Computed values

Ag3Cr3TiS8 [Cm]
functional: r²SCAN
m_e* (DOS): 4.0 mₑ
effective density of states in the conduction band at 300 K: 2e+20 cm^-3
E(next same-spin CB) − E(lowest CB): 0.03 eV
hole effective mass m_p*: 0.68 mₑ
density of states effective mass of holes: 0.78 mₑ
N_V (300 K): 1.7e+19 cm^-3

trigonal CsRbUCl6 (cesium rubidium uranium chloride) [#163]
functional: r2SCAN+U
m_e* (DOS): 18 mₑ
effective density of states in the conduction band at 300 K: 2e+21 cm^-3
E(next same-spin CB) − E(lowest CB): 0.00 eV
absolute energy difference between the majority- and minority-spin conduction band edges: 0.90 eV
density of states effective mass of holes: 18 mₑ
N_V (300 K): 2e+21 cm^-3